Relaxed structures from a DFT study of F on O's site next to Hf on Si's site in SiO2 (P3221)

They can include metastable forms and reference structures, such as a clean host or a free molecule. Learned potentials proposed many of the starting structures, and made any amorphous part.

A periodic cell (FHfO95Si47, charge -1), relaxed in HSE06:
144
Lattice="-12.2981 4.2602 0 -2.4596 -12.7805 0 7.3788 4.2602 10.8321" pbc="T T T"
Si -11.02 -1.962 0.089
Si -6.067 -1.997 0.073
O -11.964 2.59 0.53
O -4.615 -10.286 0.615
O -2.151 -6.167 0.626
O -12.035 -6.004 0.629
O -7.025 2.524 0.59
O -7.142 -6.007 0.687
O -9.553 -1.72 0.706
O -4.623 -1.729 0.733
O -9.594 -6.862 1.073
O -4.663 -6.781 1.122
O -4.599 1.767 1.114
O -9.487 1.879 1.14
O -2.181 -11.013 1.158
O -12 -2.52 1.234
O -7.094 -2.479 1.218
O -2.127 -2.423 1.162
Si -10.991 2.019 1.698
Si -3.641 -10.798 1.794
Si -11.021 -6.566 1.756
Si -1.195 -6.634 1.848
Si -6.091 -6.507 1.802
Si -3.571 -2.241 1.848
Si -6.051 2.002 1.763
Si -8.551 -2.227 1.861
O -11.504 0.594 2.176
O -1.689 -8.085 2.384
O -11.597 -7.925 2.389
O -6.599 0.626 2.39
O -1.706 0.598 2.426
O -6.603 -7.879 2.468
O -9.076 -3.601 2.5
O -4.06 -3.646 2.463
O -10.844 -5.49 2.93
O -5.96 -5.382 2.947
O 1.308 -1.159 2.908
O -5.97 3.097 2.942
O -3.608 -9.716 2.989
O -1.231 -5.599 3.044
O -3.504 -1.162 3.046
O -8.469 -1.091 3.002
Si -2.62 -8.595 3.597
Si -7.53 -8.533 3.611
Si -9.979 -4.326 3.628
Si -5.002 -4.273 3.613
Si -7.485 0.032 3.606
Si -2.609 0.035 3.642
Si -10.048 4.224 3.565
Hf 0.019 -4.279 3.867
O -3.518 -7.417 4.228
O 1.314 1.091 4.24
O -3.576 1.188 4.221
O -8.505 -7.439 4.264
O -10.999 -3.343 4.34
O -5.924 -3.133 4.269
O -8.321 1.19 4.314
O -1.267 -3.011 4.583
O -8.977 -4.936 4.739
O -6.507 -0.62 4.702
O -9.078 3.642 4.71
O -1.721 -9.209 4.784
O -4.1 -4.929 4.773
F 1.455 -3.371 4.847
O -4.134 3.659 4.783
O -1.685 -0.447 4.868
Si 1.171 -6.29 5.33
Si -8.536 -6.315 5.42
Si -3.576 -6.313 5.401
Si -6.051 -1.991 5.398
Si 1.256 2.188 5.419
Si -8.527 2.319 5.44
Si -3.634 2.268 5.418
Si -1.193 -1.798 5.612
O -9.601 -1.813 5.957
O -7.076 -6.119 6.065
O -2.133 -6.081 6.072
O -4.626 -1.702 6.088
O 2.715 2.414 6.053
O -2.188 2.497 6.085
O -7.07 2.622 6.08
O 0.266 -1.502 6.235
O -7.109 -2.467 6.513
O 0.33 -6.865 6.647
O -4.598 -6.814 6.551
O 0.254 1.709 6.592
O -4.647 1.766 6.566
O -7.105 6.009 6.575
O 2.826 -2.309 6.693
O -2.159 -2.195 6.844
Si -8.594 -2.25 7.117
Si -6.042 -6.565 7.216
Si -1.121 -6.568 7.24
Si -6.094 2.042 7.221
Si -1.193 1.977 7.244
Si 3.737 1.985 7.22
Si 1.32 -2.175 7.254
Si -3.682 -2.133 7.316
O -9.048 -3.635 7.814
O 0.784 -3.604 7.794
O -6.646 0.658 7.83
O -1.68 -7.922 7.908
O -4.164 -3.564 7.861
O -1.762 0.622 7.9
O 3.233 0.625 7.915
O -4.088 4.861 7.923
O -5.963 -5.405 8.332
O 3.781 -5.381 8.278
O 3.81 3.14 8.341
O -1.062 -5.397 8.357
O -5.978 3.12 8.414
O -1.082 3.091 8.407
O 1.395 -1.17 8.528
O -3.747 -1.038 8.501
Si 2.301 -8.501 8.963
Si -5.062 -4.255 9.003
Si -0.117 -4.246 8.968
Si -7.579 -0.012 8.964
Si -2.688 0.032 9.085
Si 2.344 -0.01 9.102
Si -0.15 4.232 9.055
Si -5.061 4.266 9.067
O 1.375 -7.362 9.621
O 3.782 -3.154 9.645
O -1.041 -3.109 9.633
O -6.025 -3.174 9.697
O -3.552 1.207 9.742
O -6.017 5.417 9.661
O -1.083 5.379 9.688
O 1.42 1.124 9.773
O -4.061 -4.865 10.104
O 0.821 -4.863 10.133
O -6.647 -0.671 10.107
O 5.68 3.658 10.132
O -1.734 -0.643 10.197
O 3.327 -0.622 10.225
O 0.782 3.619 10.22
O -4.166 3.667 10.26
Si 1.316 -6.249 10.782
Si 3.767 -2.052 10.823
Si -6.107 -2.011 10.812
Si -1.182 -2.025 10.81
Si 6.234 2.304 10.798
Si -1.109 6.552 10.794

A periodic cell (FHfO95Si47, net moment 1 μB), relaxed in HSE06:
144
Lattice="-12.2981 4.2602 0 -2.4596 -12.7805 0 7.3788 4.2602 10.8321" pbc="T T T"
Si -8.51 -6.265 0.027
Si -3.637 -6.245 0.026
Si -1.144 -2 0
O -4.572 -10.367 0.567
O -2.165 -5.898 0.578
O -9.505 -1.762 0.622
O -4.619 -1.769 0.604
O -7.082 2.482 0.626
O -12.017 -6.025 0.668
O -7.063 -6.011 0.693
O -11.998 2.511 0.662
O -2.143 -11.276 0.999
O -7.066 -2.498 1.144
O -2.163 -2.495 1.146
O -11.983 -2.402 1.124
O -9.54 1.744 1.147
O -9.541 -6.751 1.169
O -4.589 -6.759 1.24
O -4.607 1.784 1.161
Si -3.549 -10.881 1.705
Si -1.162 -6.462 1.715
Si -10.996 -6.514 1.816
Si -8.515 -2.251 1.798
Si -3.62 -2.247 1.778
Si -10.988 1.988 1.804
Si -6.069 2.019 1.795
Si -6.06 -6.479 1.869
O -1.721 -7.874 2.214
O -11.527 0.607 2.429
O -11.507 -7.891 2.472
O -6.59 -7.842 2.53
O -9.048 -3.621 2.457
O -4.137 -3.61 2.456
O -6.574 0.645 2.462
O -1.646 0.608 2.484
O -1.105 -5.412 2.944
O -3.558 -1.115 2.923
O -6.007 3.158 2.933
O -10.927 -5.38 2.958
O -5.984 -5.345 3.012
O 1.417 -1.177 2.98
O -8.431 -1.129 2.953
F -4.619 -9.651 3.144
Hf -2.93 -8.638 3.498
Si -7.543 -8.514 3.643
Si -0.171 -4.27 3.586
Si -9.992 -4.244 3.608
Si -5.087 -4.162 3.636
Si -7.52 0.023 3.61
Si -2.626 -0.005 3.615
Si -9.961 4.232 3.626
O -10.931 -3.108 4.249
O -1.108 -3.127 4.224
O -6.057 -3.007 4.199
O -8.482 1.151 4.236
O -8.489 -7.378 4.28
O -3.747 -7.096 4.277
O -3.59 1.089 4.29
O 1.37 1.07 4.292
O -9.081 -4.876 4.778
O 0.759 -4.877 4.755
O -6.608 -0.554 4.811
O -1.691 -0.637 4.764
O -9.012 3.638 4.786
O -4.218 3.603 4.833
O -1.772 -9.285 4.876
O -4.19 -4.643 4.893
Si 1.272 -6.253 5.409
Si -8.548 -6.248 5.426
Si -6.105 -1.955 5.423
Si -1.167 -2.02 5.394
Si -8.524 2.242 5.422
Si -3.637 2.225 5.433
Si -3.679 -6.052 5.488
Si 1.294 2.149 5.491
O -7.089 -5.977 6.049
O 0.294 -1.794 6.027
O -2.146 2.466 6.028
O -2.186 -5.918 6.079
O -4.652 -1.763 6.091
O -9.585 -1.745 6.078
O -7.066 2.44 6.069
O 2.754 2.416 6.102
O 0.249 -6.755 6.548
O -7.122 -2.482 6.557
O -2.168 -2.505 6.558
O 2.756 -2.504 6.575
O 0.294 1.621 6.642
O -4.6 1.727 6.63
O -7.062 6.02 6.605
O -4.621 -6.608 6.672
Si -6.114 -6.459 7.24
Si -1.19 -6.487 7.216
Si -3.621 -2.295 7.214
Si 1.292 -2.267 7.2
Si -8.566 -2.243 7.224
Si -6.066 1.981 7.249
Si -1.172 1.953 7.223
Si 3.781 1.959 7.255
O -1.728 -7.874 7.83
O -4.092 -3.718 7.81
O -4.157 4.914 7.826
O 3.221 -7.886 7.87
O 0.78 -3.641 7.86
O -6.591 0.625 7.937
O -1.74 0.593 7.857
O 3.287 0.577 7.913
O 1.342 -1.131 8.343
O -6.085 -5.361 8.42
O -1.071 -5.407 8.409
O 3.816 -5.385 8.384
O -3.541 -1.214 8.414
O -6.002 3.135 8.372
O -1.091 3.1 8.354
O 3.837 3.094 8.395
Si 2.303 -8.533 9.026
Si -5.046 -4.27 8.99
Si -0.125 -4.268 9.037
Si -2.623 -0.048 9.04
Si 2.273 -0.011 9.022
Si -5.05 4.269 9.001
Si -0.169 4.254 8.998
Si -7.552 -0.004 9.068
O -5.899 -3.034 9.545
O 1.347 1.153 9.631
O 1.335 -7.419 9.667
O -1.042 -3.136 9.715
O 3.809 -3.129 9.722
O -3.547 1.093 9.696
O -5.974 5.393 9.684
O -1.106 5.38 9.662
O -4.055 3.641 10.101
O -4.146 -4.899 10.171
O 0.836 -4.893 10.173
O -6.65 -0.647 10.24
O -1.65 -0.639 10.184
O 3.129 -0.644 10.227
O 0.78 3.641 10.152
O 5.711 3.637 10.18
Si 1.314 -6.287 10.814
Si -6.054 -2.036 10.789
Si -3.577 2.273 10.796
Si 1.298 2.263 10.801
Si -1.161 6.502 10.818

A periodic cell (FHfO95Si47, charge +1), relaxed in HSE06:
144
Lattice="-12.2981 4.2602 0 -2.4596 -12.7805 0 7.3788 4.2602 10.8321" pbc="T T T"
Si -6.041 -10.544 0.021
Si -13.471 -6.328 0.003
Si -1.204 -2.066 0.001
Si -6.07 -2.048 0.006
Si -8.53 -6.249 0.053
Si -8.467 2.337 0.06
O -4.574 -10.292 0.627
O -12.005 -6.05 0.603
O -2.179 -6.006 0.65
O -9.487 -1.672 0.563
O -6.987 2.316 0.627
O -12.021 2.413 0.599
O -7.086 -6.001 0.711
O -4.644 -1.747 0.669
O -7.097 -2.544 1.137
O -11.967 -2.317 1.104
O -9.544 1.793 1.109
O -2.147 -11.076 1.191
O -4.63 -6.774 1.156
O -9.553 -6.735 1.202
O -2.188 -2.474 1.205
O -4.536 1.746 1.231
Si -3.601 -10.779 1.816
Si -11.027 -6.499 1.803
Si -6.062 -6.528 1.842
Si -1.126 -6.479 1.771
Si -8.547 -2.231 1.764
Si -3.645 -2.243 1.843
Si -11.009 2 1.782
Si -5.999 1.946 1.857
O -1.52 -7.938 2.33
O -9.151 -3.584 2.382
O -11.47 0.608 2.44
O -11.551 -7.858 2.489
O -6.588 -7.91 2.481
O -4.169 -3.619 2.483
O -6.498 0.581 2.535
O -1.708 0.666 2.507
O -3.485 -9.615 2.925
O -11.006 -5.345 2.927
O -8.444 -1.121 2.922
O 1.35 -1.119 2.915
O -6.038 3.141 2.935
O -5.966 -5.434 3.021
O -1.066 -5.4 2.97
O -3.574 -1.119 2.991
Si -2.488 -8.492 3.494
Si -7.562 -8.513 3.612
Si -0.126 -4.253 3.6
Si -10.058 -4.213 3.559
Si -7.506 -0.028 3.64
Si -2.637 0.01 3.647
Si -10.03 4.264 3.621
Si -5.06 -4.272 3.661
O -3.345 -7.252 4.044
O -10.973 -3.074 4.231
O -1.064 -3.095 4.204
O -8.445 1.133 4.24
O -8.486 -7.361 4.251
O -6.021 -3.166 4.322
O -3.596 1.115 4.318
O 1.311 1.104 4.317
O -1.603 -9.106 4.696
O -9.116 -4.85 4.699
O -4.089 -4.87 4.807
O 0.8 -4.842 4.783
O -6.64 -0.678 4.826
O -1.7 -0.619 4.801
O -9.094 3.611 4.759
O -4.229 3.607 4.79
Si -3.459 -6.259 5.301
Si -8.585 -6.209 5.365
Si 1.344 -6.225 5.401
Si -1.164 -2.016 5.397
Si -8.564 2.238 5.408
Si 1.304 2.301 5.398
Si -6.093 -2.044 5.478
Si -3.731 2.239 5.454
F -7.151 -5.894 5.935
O -2.028 -5.992 6.002
O -9.473 -1.777 5.995
O 2.76 2.486 6.044
O -4.631 -1.778 6.094
O 0.278 -1.771 6.062
O -7.128 2.488 6.097
O -2.285 2.545 6.118
O -4.378 -6.998 6.399
O -2.166 -2.562 6.536
O 0.401 -6.703 6.626
O 2.727 -2.538 6.553
O -4.701 1.738 6.639
O 0.263 1.977 6.602
O -7.067 6.097 6.578
O -7.072 -2.536 6.661
Si -1.066 -6.446 7.208
Si -8.561 -2.3 7.223
Si -3.588 -2.256 7.221
Si 1.289 -2.263 7.215
Si 3.761 2.005 7.213
Si -1.2 2.131 7.214
Si -6.182 1.891 7.257
O -4.498 4.681 7.722
O 3.174 -7.943 7.822
O -6.702 0.473 7.799
O 3.278 0.604 7.842
O -1.578 -7.831 7.896
O -4.103 -3.6 7.941
O 0.79 -3.625 7.908
O -1.573 0.809 8.019
Hf -2.726 5.364 8.045
O -1.229 3.464 8.25
O -3.428 -1.071 8.305
O 1.373 -1.117 8.345
O 3.723 -5.473 8.416
O -1.092 -5.353 8.386
O 3.767 3.105 8.391
O -5.633 -5.648 8.646
O -6.185 2.876 8.551
Si 2.285 -8.558 9.017
Si -7.597 -0.089 9.024
Si 2.337 -0.013 8.999
Si -5.288 4.12 9.006
Si -0.048 4.329 9.023
Si -4.942 -4.277 9.131
Si -0.136 -4.244 9.068
Si -2.556 0.04 9.056
O 1.415 1.146 9.645
O -1.097 5.492 9.602
O 1.376 -7.426 9.715
O -6.011 -3.242 9.727
O 3.833 -3.173 9.692
O -1.063 -3.115 9.735
O -3.543 1.142 9.689
O -6.14 5.249 9.753
O -4.026 3.695 9.99
O -6.63 -0.72 10.148
O 5.708 3.558 10.126
O 0.779 -4.92 10.209
O 3.241 -0.657 10.161
O -1.655 -0.612 10.216
O 0.72 3.586 10.18
O -3.904 -4.74 10.306
Si 3.756 -2.03 10.827
Si -3.57 2.331 10.771

A periodic cell (FHfO95Si47, net moment 1 μB), relaxed in HSE06:
144
Lattice="-12.2981 4.2602 0 -2.4596 -12.7805 0 7.3788 4.2602 10.8321" pbc="T T T"
Si -6.063 -10.548 0.01
Si -13.467 -6.202 0.03
Si -1.217 -2.079 0.002
Si -8.465 2.332 0.021
Si -8.515 -6.258 0.057
O -4.607 -10.292 0.64
O -2.158 -6.053 0.649
O -12.005 -5.955 0.649
O -9.546 -1.647 0.581
O -12.023 2.388 0.57
O -7.078 -6.027 0.74
O -4.629 -1.789 0.709
O -7.046 2.525 0.741
O -11.946 -2.497 1.13
O -7.12 -2.482 1.089
O -9.534 1.745 1.077
O -2.157 -11.004 1.187
O -4.613 -6.781 1.151
O -9.553 -6.732 1.195
O -2.166 -2.451 1.25
O -4.59 1.744 1.191
Si -8.566 -2.208 1.736
Si -10.991 1.966 1.733
Si -3.619 -10.765 1.82
Si -11.02 -6.485 1.805
Si -1.105 -6.549 1.767
Si -6.033 -6.539 1.858
Si -3.626 -2.241 1.885
Si -6.031 1.984 1.864
O -1.53 -7.999 2.328
O -11.535 -7.866 2.445
O -9.141 -3.583 2.351
O -11.469 0.595 2.428
O -6.542 -7.923 2.511
O -6.548 0.599 2.495
O -1.702 0.667 2.504
O -4.102 -3.622 2.56
O -3.536 -9.612 2.943
O -1.019 -5.446 2.949
O -8.456 -1.135 2.931
O 1.367 -1.139 2.862
O -10.983 -5.36 2.958
O -5.919 -5.442 3.033
O -3.584 -1.089 3.013
O -5.95 3.09 3.034
Si -2.506 -8.512 3.501
Si -10.044 -4.195 3.536
Si -0.106 -4.281 3.591
Si -7.51 -0.035 3.625
Si -10.018 4.243 3.566
Si -7.493 -8.532 3.66
Si -5.009 -4.299 3.709
Si -2.621 0.023 3.663
O -3.308 -7.222 4.008
O -10.941 -3.062 4.235
O -1.051 -3.137 4.22
O 1.335 1.102 4.238
O -8.446 -7.372 4.253
O -8.448 1.105 4.262
O -5.985 -3.2 4.363
O -3.535 1.144 4.37
O -1.638 -9.14 4.704
O -9.091 -4.836 4.667
O -9.089 3.598 4.716
O 0.841 -4.845 4.775
O -6.604 -0.694 4.781
O -1.666 -0.644 4.776
O -4.071 -4.914 4.873
O -4.141 3.645 4.856
Si -3.345 -6.287 5.32
Si -8.625 -6.207 5.333
Si 1.386 -6.217 5.411
Si -1.144 -2.034 5.394
Si -8.558 2.241 5.399
Si 1.287 2.252 5.367
Si -6.063 -2.039 5.479
Si -3.679 2.254 5.53
O -1.875 -5.969 5.916
F -7.198 -5.853 5.937
O -9.425 -1.763 5.999
O 2.735 2.465 6.029
O -4.604 -1.758 6.097
O 0.297 -1.776 6.059
O -7.121 2.504 6.075
O -2.259 2.54 6.23
O -4.101 -7.098 6.463
O -2.149 -2.55 6.543
O 0.26 1.814 6.522
O -7.103 6.104 6.537
O 2.741 -2.508 6.563
O 0.481 -6.7 6.655
O -7.041 -2.513 6.671
O -4.716 1.743 6.655
Si -1.019 -6.473 7.192
Si -8.53 -2.295 7.238
Si -3.573 -2.258 7.232
Si 1.302 -2.245 7.226
Si 3.737 2.009 7.203
Si -6.203 1.899 7.258
Si -1.133 2.059 7.274
Hf -3.169 5.763 7.639
O -4.713 4.589 7.677
O -1.534 -7.863 7.829
O 3.203 -7.944 7.824
O -6.737 0.461 7.755
O -4.086 -3.605 7.936
O 0.806 -3.61 7.911
O 3.285 0.608 7.851
O -1.553 0.667 7.952
O -1.067 -5.36 8.361
O -3.439 -1.112 8.356
O 1.383 -1.104 8.363
O 3.774 3.121 8.366
O -0.992 3.215 8.396
O 3.748 -5.49 8.454
O -5.916 -5.37 8.576
O -6.292 2.824 8.586
Si 2.293 -8.555 9.01
Si -7.606 -0.053 9.02
Si 2.342 0.008 9.019
Si -5.374 4.073 9.041
Si -0.011 4.342 9.008
Si -5.007 -4.185 9.129
Si -0.132 -4.248 9.054
Si -2.53 0.011 9.05
O 1.432 1.178 9.648
O -0.9 5.551 9.619
O 1.387 -7.417 9.697
O -1.053 -3.119 9.733
O 3.791 -3.139 9.652
O -5.975 -3.044 9.705
O -3.495 1.141 9.657
O 6.074 0.987 9.752
O -4.257 3.598 10.118
O 5.69 3.554 10.136
O 0.785 -4.914 10.199
O -6.639 -0.586 10.197
O -1.63 -0.617 10.229
O 3.246 -0.637 10.188
O 0.875 3.689 10.185
O -4.03 -4.759 10.292
Si 3.768 -2.025 10.82
Si -3.614 2.286 10.781
Si 1.327 2.277 10.823

A periodic cell (FHfO95Si47, charge +1), relaxed in HSE06:
144
Lattice="-12.2981 4.2602 0 -2.4596 -12.7805 0 7.3788 4.2602 10.8321" pbc="T T T"
Si -8.499 -6.24 0.025
Si -3.603 -6.213 0.008
Si -1.177 -1.994 0.009
Si -13.455 -6.202 0.056
O -4.649 -10.552 0.422
O -2.124 -5.896 0.564
O -4.63 -1.758 0.599
O -9.482 -1.724 0.622
O -7.114 2.493 0.647
O -12.018 -5.975 0.714
O -7.046 -6.009 0.693
O -12.038 2.543 0.681
O -7.065 -2.51 1.13
O -11.944 -2.389 1.127
O -4.652 1.724 1.115
O -9.532 -6.721 1.168
O -4.542 -6.73 1.231
O -2.192 -2.512 1.152
O -9.576 1.75 1.151
O -2.185 -10.936 1.259
Si -3.728 -11.119 1.565
Si -1.115 -6.419 1.706
Si -10.976 -6.494 1.836
Si -6.025 -6.486 1.847
Si -3.662 -2.293 1.769
Si -8.507 -2.248 1.798
Si -11.015 2.016 1.815
Si -6.092 2.007 1.793
O -1.668 -7.835 2.255
O -4.189 -3.669 2.409
O -1.688 0.384 2.385
O -11.498 -7.879 2.467
O -6.48 -7.91 2.455
O -9.052 -3.617 2.451
O 0.743 -3.612 2.461
O -6.589 0.645 2.477
F -4.002 -9.941 2.76
O -5.95 3.15 2.921
O -10.912 -5.382 2.995
O -5.988 -5.401 3.042
O -1.094 -5.399 2.953
O -3.63 -1.212 2.975
O -8.432 -1.138 2.964
O 1.391 -1.125 2.97
Si -7.457 -8.523 3.587
Hf -2.794 -8.518 3.608
Si -0.167 -4.26 3.62
Si -9.967 -4.242 3.625
Si -5.11 -4.183 3.63
Si -2.66 -0.115 3.612
Si -7.537 0.023 3.624
Si -9.965 4.261 3.621
O -8.36 -7.365 4.231
O -6.063 -3.02 4.201
O -3.51 1.117 4.193
O -8.493 1.161 4.24
O -1.131 -3.162 4.291
O -10.907 -3.116 4.282
O 1.372 1.129 4.268
O -3.788 -7.124 4.376
O -4.055 3.601 4.726
O -9.042 -4.889 4.777
O 0.783 -4.879 4.763
O -1.724 -0.678 4.783
O -6.623 -0.558 4.82
O -9.032 3.654 4.786
O -1.653 -9.214 4.941
O -4.178 -4.634 4.878
Si -8.482 -6.26 5.399
Si 1.294 -6.249 5.43
Si -6.106 -1.958 5.422
Si -3.579 2.212 5.385
Si -8.533 2.259 5.421
Si -3.683 -6.007 5.544
Si -1.197 -2.049 5.453
Si 1.365 2.164 5.508
O -2.16 -5.918 6.047
O -2.078 2.436 5.963
O -7.045 -5.951 6.055
O 0.263 -1.783 6.069
O -9.566 -1.737 6.103
O -4.65 -1.737 6.076
O 2.84 2.379 6.078
O -7.067 2.464 6.056
O -6.994 5.935 6.549
O 0.261 -6.74 6.568
O -7.102 -2.491 6.574
O -2.207 -2.521 6.617
O 2.748 -2.487 6.573
O 0.349 1.654 6.649
O -4.586 1.752 6.55
O -4.593 -6.502 6.769
Si -1.185 -6.475 7.215
Si 1.292 -2.261 7.216
Si -8.543 -2.236 7.242
Si -3.666 -2.248 7.25
Si 3.86 1.882 7.22
Si -6.042 2.007 7.214
Si -1.132 1.961 7.208
Si -6.112 -6.403 7.288
O -1.738 -7.854 7.831
O -1.706 0.605 7.842
O -4.128 4.95 7.844
O 3.238 -7.87 7.905
O -4.231 -3.606 7.905
O 0.784 -3.645 7.861
O 3.314 0.52 7.874
O -6.55 0.65 7.915
O -1.102 3.126 8.32
O -5.953 3.154 8.342
O -1.116 -5.374 8.39
O 3.858 -5.368 8.392
O -3.563 -1.139 8.419
O 1.353 -1.142 8.374
O 3.931 3.003 8.368
O -6.159 -5.315 8.476
Si 2.293 -8.564 9.005
Si -0.149 -4.255 9.02
Si -7.52 0.037 9.046
Si -2.601 -0.005 9.036
Si 2.297 -0.009 9.012
Si -5.039 4.3 9.003
Si -0.184 4.27 8.994
Si -5.137 -4.229 9.085
O 1.208 -7.504 9.564
O 1.375 1.171 9.6
O -1.036 -3.117 9.719
O 3.834 -3.089 9.695
O -3.508 1.158 9.675
O -5.985 5.421 9.673
O -1.121 5.39 9.67
O -6.045 -3.092 9.776
O 0.799 -4.941 10.137
O 0.76 3.641 10.142
O -4.065 3.687 10.13
O -4.173 -4.888 10.194
O -6.625 -0.584 10.243
O -1.636 -0.615 10.178
O 3.165 -0.605 10.23
O 5.668 3.669 10.229
Si 1.196 -6.379 10.708
Si -3.549 2.317 10.793
Si 1.291 2.264 10.784
Si -1.19 6.508 10.828

A periodic cell (FHfO95Si47, net moment 1 μB), relaxed in HSE06:
144
Lattice="-12.2981 4.2602 0 -2.4596 -12.7805 0 7.3788 4.2602 10.8321" pbc="T T T"
Si -13.498 -6.253 0.008
Si -8.564 -6.244 0
Si -6.03 -1.953 0.014
Si -1.143 -1.999 0.035
Si -11.022 -1.942 0.086
O -2.156 -6.311 0.398
O -4.631 -10.272 0.634
O -11.97 2.502 0.636
O -7.032 2.522 0.631
O -12.053 -5.971 0.662
O -7.118 -6.002 0.664
O -9.564 -1.711 0.723
O -4.583 -1.715 0.681
O -9.586 -6.754 1.135
O -4.649 -6.769 1.117
O -4.608 1.742 1.133
O -9.48 1.802 1.124
O -2.193 -11.032 1.17
O -12.027 -2.461 1.244
O -2.123 -2.498 1.219
O -7.068 -2.42 1.154
Si -1.283 -6.689 1.691
Si -3.654 -10.807 1.801
Si -11.027 -6.487 1.797
Si -6.088 -6.512 1.794
Si -8.513 -2.224 1.83
Si -3.591 -2.248 1.838
Si -10.939 1.987 1.771
Si -6.05 2.002 1.799
O -1.716 -8.096 2.35
O -11.551 -7.862 2.444
O -8.986 -3.635 2.445
O -4.123 -3.645 2.428
O -11.409 0.58 2.38
O -1.724 0.585 2.42
O -6.587 -7.891 2.453
O -6.585 0.632 2.458
O -1.517 -5.55 2.792
O -3.611 -9.735 3.008
O -10.898 -5.37 2.951
O -5.99 -5.395 2.952
O -3.532 -1.17 3.037
O 1.408 -1.173 2.957
O -8.442 -1.128 3.011
O -5.974 3.116 2.961
Si -2.629 -8.6 3.588
Si -7.52 -8.513 3.612
Si -5.039 -4.268 3.595
Si -9.94 -4.248 3.592
Si -7.494 0.012 3.639
Si -2.623 0.019 3.634
Si -9.987 4.25 3.604
Hf -0.25 -4.461 3.728
O -8.464 -7.374 4.243
O -3.52 -7.419 4.223
O -10.88 -3.078 4.194
O -3.566 1.172 4.244
O -5.945 -3.114 4.253
O -8.417 1.149 4.303
O 1.357 1.094 4.281
O -1.276 -3.095 4.578
O -4.111 -4.913 4.743
O -9.017 3.653 4.746
O -1.687 -9.186 4.757
O -9.034 -4.88 4.766
O -6.562 -0.627 4.789
O -1.671 -0.509 4.825
O -4.143 3.66 4.791
F 1.431 -4.529 5.121
Si -8.526 -6.265 5.412
Si -3.595 -6.296 5.376
Si 1.34 -6.243 5.392
Si -6.019 -2.005 5.419
Si 1.284 2.223 5.428
Si -8.513 2.292 5.436
Si -3.628 2.272 5.424
Si -1.191 -1.847 5.578
O -2.123 -6.031 5.999
O -9.462 -2.001 6.009
O -7.071 -6.051 6.067
O -4.566 -1.722 6.057
O 0.326 -1.655 6.086
O -7.068 2.547 6.093
O -2.177 2.519 6.076
O 2.734 2.492 6.076
O -4.595 -6.776 6.549
O 0.356 -6.643 6.613
O -6.985 -2.552 6.59
O 2.767 -2.427 6.6
O 0.27 1.739 6.586
O -4.628 1.758 6.582
O -7.087 6.026 6.558
O -2.113 -2.204 6.847
Si -6.041 -6.516 7.219
Si -1.136 -6.48 7.202
Si -8.464 -2.371 7.2
Si 1.31 -2.199 7.244
Si -6.071 2.023 7.246
Si -1.176 2.02 7.237
Si 3.764 2.006 7.218
Si -3.645 -2.128 7.316
O -1.628 -7.872 7.835
O -8.939 -3.731 7.917
O 0.762 -3.587 7.853
O -4.118 -3.548 7.897
O 3.252 0.627 7.867
O -6.624 0.657 7.891
O -1.742 0.673 7.91
O -4.092 4.909 7.922
O 3.84 -5.453 8.296
O -5.943 -5.369 8.346
O -1.122 -5.343 8.343
O 1.363 -1.105 8.425
O -5.964 3.144 8.397
O 3.853 3.123 8.378
O -1.047 3.155 8.376
O -3.714 -1.009 8.475
Si 2.343 -8.539 9.041
Si -5.044 -4.225 9.028
Si -0.162 -4.231 9.01
Si -7.593 -0.03 8.983
Si 2.334 0.016 9.041
Si -0.097 4.289 9.004
Si -2.672 0.064 9.08
Si -5.054 4.291 9.061
O 1.409 -7.367 9.629
O 3.647 -3.217 9.564
O -1.022 5.439 9.641
O -6.01 -3.128 9.699
O -1.088 -3.103 9.681
O 1.435 1.163 9.716
O -6.015 5.424 9.684
O -3.562 1.216 9.752
O 0.767 -4.892 10.151
O -4.085 -4.847 10.164
O 3.282 -0.657 10.156
O -6.686 -0.64 10.173
O -1.714 -0.607 10.189
O 0.848 3.674 10.157
O 5.672 3.635 10.253
O -4.158 3.692 10.261
Si 3.7 -2.101 10.728
Si 1.304 -6.263 10.801
Si -1.101 6.556 10.802
